With r²SCAN, we obtain for Sn on C's site in 3C-SiC in F-43m (charge +2, 2 unpaired electrons) (remark: rough, as its electronic state depends on the k-points) a displacement of Sn from the lattice site of 0.04 Å.

Calculations on Mg randomly substituted for Al in tetragonal Al$_2$Cu in I4/mcm, #140 (Al-site fraction 18%, overall site fraction 11.9/100) with LDA on PBEsol geometries yield a density of states at the Fermi level of 0.35 states/(eV atom).

Calculations on the removal of one surface atom as NH3(g) on rearranged NH$_2$/NH-terminated amorphous Si$_3$N$_4$ after adsorption of 3.4 HCl/nm² (periodic surface cell, 1.16 nm² in area) with rev-vdW-DF2//r²SCAN+rVV10 (remark: not checked against measurements; a rebuilt layer, which a real surface needn't reach; an upper bound; one patch of a glass that a learned potential made; the starting surface has a lower form) yield a removal energy (at the easiest site found, with any ligands taken from the surface) of 1.22 eV.

Calculations on a surface O atom (bonded to 3 La, and to Mo of the adsorbate; 0.3 Å above the adsorbate-free surface's top heavy atom) beside intact adsorbed MoO2Cl2 on clean hexagonal La$_2$O$_3$(0001) (0.83 nm⁻² coverage) with PBEsol ΔSCF on r²SCAN+rVV10 geometries (remark: its lab check passed, but had no case like this; the substrate's O line converged slowly; a little less sure, as it converged slowly) yield a core-level O 1s binding-energy shift (relative to the substrate's own line) of 1.63 eV.

Calculations on Sc-doped polar orthorhombic ZrO$_2$ (Pca2₁) with Sc on 12.5% of cation sites and charge-compensating vacancies on 3.12% of O sites ((001) film, ε$_{xx}$ = ε$_{yy}$ = +2%, single SQS cell (Zr$_{28}$Sc$_4$O$_{62}$)) with r²SCAN (remark: not checked against measurements; the polar phase is strongly distorted) yield a lattice constant a of 5.356 Å, a lattice constant b of 5.175 Å and a lattice constant c of 5.062 Å.

With HSE, we obtain for a Cr-for-Zr substitution (Cr$_{Zr}$) in monoclinic ZrO$_2$ (charge +1, spin 1/2, about C1 symmetry, nucleus: Cr with 6 O at 1.62 to 2.28 Å, part of the defect and with the most spin) (remark: not checked against measurements) a quadrupole coupling eQVzz/h of ⁵³Cr of -34.7 MHz and a field-gradient asymmetry η of 0.19.

With r²SCAN molecular dynamics, we obtain for a recoiling Sb atom in AlSb in F-43m (bonded to 4 Al, 144-atom cell at 0 K, kicked along [-0.2 -1 -0.57], 29° from pointing at a bonded neighbour, on a line that passes 1.3 Å from the Al atom 2.3 Å ahead) (remark: not checked against measurements) a threshold displacement energy (for any lasting damage) of 16.4 eV and a threshold displacement energy (for a Frenkel pair, not necessarily of the struck atom) of 16.4 eV.

With r²SCAN, we obtain for an O atom (bonded to 3 In and 1 Ga; 2.37 Å from the defect) at interstitial H (charge -1; as a hydroxyl; nearest metals In at 2.1 Å, In at 2.4 Å, In at 2.4 Å, In at 2.7 Å and In at 2.8 Å) in indium gallium oxide (amorphous, 2 In per 1 Ga) (remark: not checked against measurements; a learned potential made the glass; the structure isn't a minimum in HSE06; it may ionize in a larger cell; metals trap two of the electrons, and in HSE06 such forms are almost never as stable as charge +1; without the cell's charged background, about 0.2 eV higher per unit of positive charge; with the core hole its sign may differ) an initial-state O 1s binding-energy shift (relative to its element's mean in the defect-free film) of -0.07 eV and an initial-state O 1s binding-energy shift (relative to the same atom without the defect) of 0.12 eV.

Calculations on gaseous GeCl2(NEtMe) (name: dichloro(ethylmethylamido)germanium) with binary-encounter-Bethe (BEB) theory on G0W0 levels//ωB97X-D3(BJ) (remark: not checked against measurements) yield an electron-impact ionization rate coefficient (Maxwellian electrons, kT = 2 eV) of 5.7e-16 m³/s, an electron-impact ionization rate coefficient (Maxwellian electrons, kT = 3 eV) of 4.6e-15 m³/s, an electron-impact ionization rate coefficient (Maxwellian electrons, kT = 5 eV) of 3e-14 m³/s and an electron-impact ionization rate coefficient (Maxwellian electrons, kT = 10 eV) of 1.5e-13 m³/s.

Calculations on a Zn atom (bonded to 5 O; 2.93 Å from the defect) at interstitial H (charge +1; as a hydroxyl; nearest metals Zn at 2.4 Å, In at 2.5 Å, In at 2.6 Å, In at 2.7 Å and Zn at 2.8 Å) in indium zinc oxide (amorphous, 2 In per 1 Zn) with HSE06 on r²SCAN geometries (remark: such values missed their lab check; a learned potential made the glass) yield a quadrupole coupling C_Q of ⁶⁷Zn of -11.1 MHz.

With r²SCAN, we obtain for a S-for-O substitution neighboring a Na-for-Zn substitution (S$_{O}$–Na$_{Zn}$) in wurtzite ZnO (charge state +1) a Bader charge of O (one atom 1.5 Å from the defect's centre) of -1.15 e, a Bader charge of O (mean over 2 atoms 2.4 Å from the defect's centre) of -1.29 e, a Bader charge of Zn (one atom 3.2 Å from the defect's centre) of 1.28 e, a Bader charge of Zn (mean over 2 atoms 3.3 Å from the defect's centre, the lower in value of 2 sorts there) of 1.19 e, a Bader charge of Zn (one atom 3.3 Å from the defect's centre, the higher in value of 2 sorts there) of 1.26 e and a Bader charge of O (one atom 3.4 Å from the defect's centre) of -1.26 e.

Calculations on a Zn interstitial defect (Zn$_{i}$) in rhombohedral Bi$_3$SbTe$_6$ in R$\bar{3}$m, #166 (ordered alloy, at the chemical-potential limit that minimizes the defect formation energy, μ_Zn = -0.85 eV referenced to the element) with r²SCAN+rVV10 with HSE06 band edges (remark: a lower state may be missing; not checked against measurements) yield a formation energy with Fermi level at valence band top (charge +2) of 0.25 eV, a formation energy with Fermi level at valence band top (charge 0) of 1.23 eV and a formation energy with Fermi level in mid gap of 0.95 eV.

Calculations on (CH3)2NNH2* dissociation into N(CH3)2* and NH2* on I-precovered Mo(110) (5.3 I/nm²) (supercell area of 1.12 nm²) with r²SCAN+rVV10//rev-vdW-DF2 (remark: the same calculation in rev-vdW-DF2 missed its lab check on clean surfaces' barriers; the barrier may be too high, as the path starts above the reactants' lowest state; the layer rearranges into a higher form than its reference, and a lower one may exist) yield an activation barrier from the adsorbed reactant of 0.88 eV and an energy of the transition state less that on the clean surface, both relative to the gas of 1.27 eV.

Calculations on a parallel-plate capacitor of wurtzite-type Al$_{0.67}$Sc$_{0.33}$N(0001) with both Mo(110) plates grounded (8 cation planes thick, ordered alloy with zigzag chains of the rarer cation, bcc Mo strained to fit the film, abrupt single-domain model, with W in place of the metal of the electrode's first plane at its top interface, polarized away from the top interface, at the interface that the polarization points away from) with r²SCAN+rVV10 (remark: not checked against measurements) yield a distance from the film's outermost cations to the electrode's first plane of 2.58 Å, a buckling of the electrode's first plane of 0.27 Å, a Bader charge of the nearer half of the electrode of 3.33 e/nm², a mean Bader charge of the film's outermost N of -2.01 e and a greatest height of the film's N beyond its outermost cations of 0.90 Å.

Calculations on an O atom (bonded to 1 In, 1 Ga and 2 Zn; 3.16 Å from the defect) at an O vacancy holding one H (charge -1; as H on metal; the missing O was bonded to 2 In and 2 Zn; nearest metals Zn at 1.7 Å, Zn at 2.0 Å, In at 2.3 Å, In at 2.4 Å and Ga at 3.5 Å) in a-InGaZnO (In:Ga:Zn = 5:1:3) with LAK on r²SCAN geometries (remark: such values missed their lab check; a learned potential made the glass; it may ionize in a larger cell; metals trap two of the electrons, and in HSE06 such forms are almost never as stable as charge +1) yield a quadrupole coupling C_Q of ¹⁷O of -3.33 MHz.

Calculations on interstitial H in amorphous InGaZnO4 of low density (4.75 g/cm³) (168-atom sample no. 8) with DD-PBE0 + transition-state theory with r²SCAN prefactors (remark: a learned potential made the glass; the activation energy is too high, to judge by measurements) yield a log10 of the diffusivity's Arrhenius prefactor in cm²/s (charge +1, 100 to 400 °C) of -1.8.